First-principles data

* TiSi2 [No. 70], interstitial H (H_{i}) diffusion, tunneling neglected, direction not specified: r²SCAN + harmonic transition-state theory (remark: not checked against measurements) DD/DH at 100 °C 0.75, DD/DH at 400 °C 0.73, DD/DH at 800 °C 0.71
* α-quartz SiO2 [No. 154], Si_{i}, spin magnetic moments of 0 and 1 μB in charge states +2 and +1, respectively, metastable in charge state +2: DD-r²SCAN mass-weighted lattice relaxation ΔQ between the +2 and +1 charge states 8.50 amu^½ Å, maximum atomic displacement between charge states +2 and +1 0.81 angstrom
* isolated neutral Ag–W atom pair, ΔE = E_pair − ΣE_atom, lowest electronic state identified: scalar-relativistic r²SCAN (remark: not checked against measurements; lacks spin-orbit coupling, which matters here) interaction energy ΔE_int at 1.1 Å 155.9 eV, interaction energy ΔE_int at 1.2 Å 98.99 eV, interaction energy ΔE_int at 1.3 Å 63.47 eV, interaction energy ΔE_int at 1.4 Å 40.98 eV, interaction energy ΔE_int at 1.5 Å 26.24 eV, interaction energy ΔE_int at 1.6 Å 16.59 eV
* solid Hf(C4H9Se)2(C5H5)2 (C4H9Se has SMILES CC(C)(C)[Se-]), molecular crystal, space group P41212, 4 formula units per primitive cell, hypothetical packing copied from the Zr analogue: PBE0-D4//rev-vdW-DF2 (remark: the same calculation in rev-vdW-DF2 missed its lab check on differences between like compounds; melting and decomposition are ignored; this method overstates metal-organics' vapor pressures, on average over tenfold) decadic logarithm of the saturation pressure p_sat in Pa at 25 °C -3.2, decadic logarithm of the saturation pressure p_sat in Pa at 150 °C 2.8, decadic logarithm of the saturation pressure p_sat in Pa at 200 °C 4.3, decadic logarithm of the saturation pressure p_sat in Pa at 250 °C 5.6, sublimation temperature at 1 Torr vapor pressure 403 K
* Si, Ga_{Si}-In_{Si}, energetically preferred configuration in each charge state: DD-r²SCAN (remark: the pair may not be bound) minimum principal component of the elastic dipole tensor, charge state -2, Fermi level at the valence band maximum (positive for expansion) 8.2 eV, elastic dipole tensor, middle principal component, q = -2, EF at VBM, positive if the defect expands the lattice 8.8 eV, largest principal elastic dipole component, q = -2, Fermi level referenced to and set at the VBM (positive sign for lattice dilation) 8.8 eV
* bare (0001) face of beta-Si3N4, Si atom (bonded to 4 Cl, and to N of the surface) of intact adsorbed SiCl4, at a coverage of 0.67/nm²: r²SCAN on r²SCAN+rVV10 geometries (remark: the surface is metastable, as it has a lower form; at best metastable, as a reacted form is lower; less sure, as electrons probably drifted into a level that the hole pulls down) Bader charge of Si with the core hole (hole charge included) 2.08 e, number of electrons gained by the adsorbate on core-hole formation from Bader analysis, which overestimates the charge transfer 0.65
* SiI3OCH3* → CH3O* + SiI3* on Si-terminated NbSi2(10-12): RPBE//rev-vdW-DF2 (remark: the path may rise further; a lower path, on which other bonds change too, may exist; only an estimate, as no saddle converged; further bonds break past the saddle) transition-state level on the energy profile, with the gas-phase reactant as zero 0.94 eV
* ZnTe, Cr_{i}: HSE (remark: the guest may have taken a host atom's site) minimum Cr–Zn interatomic distance in charge state 0 2.50 angstrom
* Os [No. 194], Al diffusion via vacancies, replacing osmium, with an osmium-site vacancy as its partner: r²SCAN aluminum Bader net charge in the minimum-energy state 2.20 e, local magnetic moment on Al in the most stable configuration 0.0 μ_B, relaxation volume in the lowest-energy state -3.7 Å3, nearest aluminum-osmium separation in the lowest-energy state 2.66 angstrom
* one Mn atom on a free-standing GaS monolayer missing one S atom from its upper face: rev-vdW-DF2 on r²SCAN+rVV10 geometries (remark: not checked against measurements; leaving the opening costs more) permeation barrier across the sheet, referenced to the lowest-energy site 2.60 eV
* MoP [No. 187], unsupported nanowire of diameter 0.92 nm with its axis along [10-10], made, 26 atoms per unit cell, composition Mo13P13: PBEsol on rescaled r²SCAN geometries (remark: this method missed its lab check on elements' work functions) electron work function 4.36 eV
* 5L WSe2 (AbA BaB AcA CbC BcB), stacking listed bottom to top, anions in uppercase: rev-vdW-DF2 (remark: not checked against measurements) average electrostatic potential at the atoms of layer 2 relative to those of layer 1 (layers numbered from the bottom) 9.2 mV, average electrostatic potential at the atoms of layer 3 relative to those of layer 2 (layers numbered from the bottom) -52.3 mV, average electrostatic potential at the atoms of layer 4 relative to those of layer 3 (layers numbered from the bottom) -52.6 mV, average electrostatic potential at the atoms of layer 5 relative to those of layer 4 (layers numbered from the bottom) -10.8 mV
* clean (0001) facet of Ru, reaction RuO4 → RuO3* + O* at a full inhibitor layer of trimethylamine (bound by NMe3 → C3H8N* + ½ H2; 3.2 per nm²), 1.57 nm² slab cell, gas phase at 10 Pa: transition-state theory on r²SCAN+rVV10 (remark: not checked against measurements; from a constrained structure, not a true saddle; with estimated vibrations) log10 of net reaction events per site per second at 150 °C, disregarding competing reactions 4.3, log10 of net reaction events per site per second at 250 °C, disregarding competing reactions 4.2, log10 of net reaction events per site per second at 350 °C, disregarding competing reactions 4.2
* antipolar o-HfO2 (Pbca) doped with 3.12 cat.% Ta and with N on 1.56% of the anion sites, relaxed lattice parameters and positions (zero stress), one Hf31TaO63N SQS, no configurational averaging: DFT-LDA (remark: not checked against measurements) relative energy (polar Pca2_1 phase = 0) -17.9 meV per formula unit
* P42/nmc ZrO2 containing 6.25 cation% Sc, compensating O vacancies on 1.56% and further uncompensated O vacancies on 1.56% of the O sites, relaxed lattice parameters and positions (zero stress), one Zr30Sc2O62 SQS, no configurational averaging: GGA-PBEsol (remark: not checked against measurements) minimum pseudocubic lattice parameter 5.063 angstrom, bpc (apc ≤ bpc ≤ cpc) 5.064 angstrom, largest of the three pseudocubic cell lengths 5.154 angstrom
* GaAs, C_{As}-H_{i}, charge 0, C3v symmetry, local vibrational mode: the 2nd highest of 4, a bend or wag of H across its bond to C, 2-fold degenerate: r²SCAN ω_harm 769 cm⁻¹, vibrational wavenumber in the harmonic approximation using a cell with 64 sites and a single k point 792 cm⁻¹, vibrational frequency in the harmonic approximation with the defect's C labelled as ¹³C rather than ¹²C 763 cm⁻¹
* reaction NCl3(g) + e⁻ → NCl2(g) + Cl⁻(g): r²SCAN-D4//ωB97X-D3(BJ) (remark: not checked against measurements) 0 K thermochemical threshold energy -2.28 eV
* amorphous oxide of In and Zn in the atomic ratio 2:1, In atom (bonded to 5 O; to 6 O without the defect; 3.93 Å from the defect) at an O vacancy holding two H (charge 0; as two H on metals; the missing O was bonded to 4 In; nearest metals In at 2.1 Å, In at 2.2 Å, In at 2.7 Å, In at 3.0 Å and In at 3.5 Å): HSE06 on r²SCAN geometries (remark: such values missed their lab check, which had only other elements; a learned potential made the glass; the structure isn't a minimum in HSE06) C_Q (e²qQ/h) of ¹¹⁵In 200 MHz
* HfO2 [P42/nmc], Si on Hf's site: r²SCAN (remark: this charge state isn't settled) Bader charge on Si for defect charge state q = +4 3.29 e, Bader charge on Si for defect charge state q = 0 3.30 e, Bader charge on Si for defect charge state q = -2 3.29 e
* wurtzite GaN with Sc on 8.33% of the cation sites, (0001) film at +1% biaxial strain, one quasi-random Ga44Sc4N48 cell: DFT-LDA (remark: the same calculation in r2SCAN+rVV10 missed its lab check) optical dielectric constant normal to the c-axis 5.86, high-frequency dielectric constant parallel to the c axis 5.98
* amorphous oxide of In and Ga in the atomic ratio 1:1, Ga atom (bonded to 4 O at 1.84 to 1.90 Å) (the lower in coupling of 2 such), defect-free, melt-quenched sample 1: LAK on r²SCAN geometries (remark: such values missed their lab check; a learned potential made the glass; the sign means little, as η is near 1) ⁷¹Ga C_Q -10.0 MHz
* a-Hf2Si2O5N2, reaction Si-N + HF → Si-F + H-N of one molecule with one Si-N bond, at one 1.78 Å bond picked for a low transition state and for a low product, with the attacked Si bonded to 3 O and 1 N, and the leaving N to 3 Si at angles of 116° and 120° to the bond: PBE0-D3(BJ) on r²SCAN+rVV10 geometries (remark: a learned potential made the glass; the molecule splits at another bond first) calculated cell bandgap at the Γ point after the reaction 4.93 eV
* gaseous Al3(OMe)3Cl6 in the saturated vapor over solid Al3(OMe)3Cl6, molecular crystal, sp. gr. P21/c, Z(primitive) = 4: rev-vdW-DF2 (remark: this method missed its lab check on differences between like compounds; melting and decomposition are ignored; this method overstates metal-organics' vapor pressures, on average over tenfold; this functional's sublimation energies depend on the pseudopotentials) mole fraction in the saturated vapor at a total pressure of 1 Torr 1
* fourth intermediate in the aqueous cleavage of the Y-O bond of Y(OH)2(H2O)-OY(OH)2(H2O) (a cluster model of Y2O3) by H3PO4, 3 further explicit waters, etchant at 1 mol/L, a path on which the metal first binds the new group; at this point: with the bond whole and a new group other than water on the metal: ωB97M-V/SMD//B3LYP-D4 Wiberg bond order between the central Y and the leaving O 0.46, charge of the central Y in Knizia's intrinsic atomic orbital scheme 1.47 e, charge of the departing O atom in the intrinsic atomic orbital basis -0.83 e
* monoclinic ZrO2 [P21/c], interstitial O next to interstitial O, in its lowest form at each charge: r²SCAN (remark: the supercell may bias an open shell's anisotropy; not checked against measurements) minimum principal component of the elastic dipole tensor, charge state +1, Fermi level at the valence band maximum (positive for expansion) 6.2 eV, elastic dipole tensor, middle principal component, q = +1, EF at VBM, positive if the defect expands the lattice 13.4 eV, largest principal elastic dipole component, q = +1, Fermi level referenced to and set at the VBM (positive sign for lattice dilation) 14.8 eV
* reaction Rh(acac)3* + H* → Rh(acac)2* + Hacac* on Al/Rh-terminated RhAl(110), Hacac: acetylacetone (enol), acac: acetylacetonate: r²SCAN+rVV10//rev-vdW-DF2 (remark: the same calculation in rev-vdW-DF2 missed its lab check; a lower path, on which other bonds change too, may exist; only an estimate, as no saddle converged) activation barrier from reactants adsorbed at infinite separation 0.97 eV
* Ce-doped tetragonal Hf0.5Zr0.5O2 (P42/nmc) with 12.5% of the cation sites substituted, relaxed lattice parameters and positions (zero stress), one Hf14Zr14Ce4O64 SQS, no configurational averaging: HSE (remark: not checked against measurements) minimum pseudocubic lattice parameter 5.108 angstrom, bpc (apc ≤ bpc ≤ cpc) 5.111 angstrom, largest of the three pseudocubic cell lengths 5.229 angstrom
* gaseous MoCl4(OiPr), name: tetrachloro(isopropoxo)molybdenum: binary-encounter-Bethe (BEB) theory on Hartree-Fock orbitals with an ωB97M-V threshold (remark: not checked against measurements; its ionization threshold is unsure; Hartree-Fock's electronic state may differ from DFT's) total electron-impact ionization cross section at 10 eV 0.0946 Å², total electron-impact ionization cross section at 12 eV 0.321 Å², total electron-impact ionization cross section at 15 eV 2.31 Å², total electron-impact ionization cross section at 20 eV 7.78 Å², total electron-impact ionization cross section at 30 eV 15.8 Å², total electron-impact ionization cross section at 50 eV 22.7 Å²
* gaseous SeH(tBu), name: (tert-butyl)hydridoselenium: ωB97X-D3(BJ) Se Hirshfeld charge -0.06 e, Hirshfeld charge of the lone H atom attached to the central Se atom 0.03 e, Hirshfeld partial charge of the t-Bu group 0.02 e
* transition state 1 of the In(OH)F(H2O)-OIn(OH)2(H2O) + HF2⁻ reaction in water (In–O scission, cluster model of In2O3), 3 further explicit waters, etchant at 1 mol/L, a path on which the metal first binds the new group; at this point: In-F forms and In-O breaks: B3LYP-D4/C-PCM In–O(leaving group) distance 2.139 angstrom, imaginary-mode frequency νi (magnitude) 127 cm⁻¹, length of the partially formed In-F bond 2.582 angstrom, ∠(incoming group···central atom–leaving group) 82 °
* a-Ta2O5 slab with 4.7 surface OH per nm², MoO2Cl2 adsorbed on a full inhibitor layer of butylphosphonic acid (bound by BuPO3H2 + OH* → PC4H10O3* + H2O; 4.7 per nm²), less one molecule per cell,, surface cell area 1.27 nm²: rev-vdW-DF2//r²SCAN+rVV10 (remark: not checked against measurements; one patch of a glass that a learned potential made; the reference layer relaxed to a lower form; the slab has a lower form) adsorption energy of the intact molecule, negative when bound -1.00 eV
* B-substituted wurtzite GaN (8.33% cation-site substitution), (0001) layer biaxially strained by +1%, one quasi-random Ga44B4N48 structure, one polar domain: GGA-PBEsol (remark: the same calculation in r2SCAN+rVV10 missed its lab check) piezoelectric charge constant d33,f of a clamped film, perpendicular to the film plane 2.01 pm/V